First-principles data

When C1 Hf1 La1 in Pmmn, orthorhombic is calculated with WC, the electronic DOS in a window of about ±0.2 eV centered on the Fermi energy is 0.941 states/eV per atom.